Calculated properties

indium(III) phosphide (space group F-43m), Si-on-P substitution at the In-core perfect 60° dislocation, Burgers vector 1/2⟨110⟩, line along ⟨110⟩, glide plane (111), core structure: glide set, with a 5/7 ring and a single period, one defect per 16.7 Å of line; DFT (r2SCAN); shortest bond length of Si at the dislocation core in the -1 charge state: 2.57 Å; Löwdin charge on Si at the dislocation core in charge state -1: -0.26 e; core-centre distance of the minimum-energy site, charge -1: 3.3 Å; ΔV/V (Voronoi) of its most favorable site in the clean core (q = -1): 14.2 %